Simulation summary

Crystal, Case, Theory, Remark, "Δ(E_vac − E_VBM) relative to the bare film (bulk VBM, mean of the two faces) [eV]"
free-standing (-101) slab of monoclinic (P21/c) Hf0.5Zr0.5O2 with 8 cation layers, "alternating Hf/Zr layers, coverage of 5 H2O per 35 Å² surface cell on each side", r2SCAN+rVV10, not checked against measurements; some molecules are loosely bound and turn easily; sensitive to the arrangement of H, -0.70
"freestanding HfO2 membrane with (100) faces and 6 cation layers, derived from the antipolar orthorhombic Pbca polymorph", "indices for (a, b, c) = (10.0, 5.2, 5.0) Å, substitutional NH on O sites, 1 per 26 Å² on each side", HSE06 on r2SCAN+rVV10 geometries, not checked against measurements; the bare film is only metastable; sensitive to the arrangement of H, -0.87